| crystal | system | theory | remark | result |
|---|---|---|---|---|
| amorphous InGaZnO4 of low density (4.75 g/cm³) | O atom (of those within 4 Å) whose 1s level changes most at an O vacancy holding one H (charge +1) | HSE06 ΔSCF on r²SCAN geometries | not checked against measurements; a learned potential made the glass; without the cell's charged background, about 0.2 eV higher per unit of positive charge; some sites include a lasting rearrangement of the glass | avg. ΔBE(O 1s) (4 sites bonded to 1 In + 1 Ga + 1 Zn, vs. mean O BE of the defect-free film) 0.05 eV; O 1s XPS binding energy shift from the oxygen average of the defect-free film, mean of the 3 sites coordinated to 1 In and 3 Zn 0.11 eV |
| (101) surface of α-cristobalite SiO2 with a single-silanol density of 4.9 nm⁻² | O atom (in C6H19HfInN3O2; bonded to H and In; accepting an H bond from O) of the adsorbed product of the step In-O-H* + Hf(NMe2)4 → In-O-Hf(NMe2)3* + HNMe2 (earlier: InMe3 binds at O-H and loses Me as CH4, then H2O replaces the grafted group's Me with OH, releasing CH4 (twice)), adsorbate coverage of 0.61 per nm² | PBEsol ΔSCF on r²SCAN+rVV10 geometries | not checked against measurements; the product may have lower forms | O 1s binding energy shift relative to O bonded to 2 H in gas-phase H2O -2.57 eV |
| amorphous mixed oxide of indium, gallium and zinc in the atomic proportions 4:1:1 | O atom (neighbours In at 2.06 Å (which has 5 O), In at 2.12 Å (5 O), In at 2.14 Å (5 O); 2.24 Å from the defect) at an O vacancy (charge +2; the missing O was bonded to 4 In; nearest metals In at 2.3 Å, In at 2.3 Å, In at 2.5 Å, In at 2.6 Å and Ga at 3.7 Å) | r²SCAN ΔSCF | not checked against measurements; a learned potential made the glass; without the cell's charged background, about 0.2 eV higher per unit of positive charge | EB(O 1s) − ⟨EB(O 1s, defect-free film)⟩ 0.09 eV |
| a-Ga-Zn-O (cation ratio Ga:Zn = 2:1) | O atom (of those within 4 Å) whose 1s level changes most at an O vacancy (charge +2) | r²SCAN ΔSCF | not checked against measurements; a learned potential made the glass; without the cell's charged background, about 0.2 eV higher per unit of positive charge; some sites include a lasting rearrangement of the glass | mean O 1s core-level binding-energy shift over 6 sites (relative to the O mean in the defect-free film) 0.33 eV; XPS binding-energy shift of O 1s from the oxygen average in the defect-free film (lowest value among 6 sites) 0.01 eV; highest O 1s core-level shift among 6 sites, relative to the mean O 1s binding energy of the defect-free film 1.05 eV |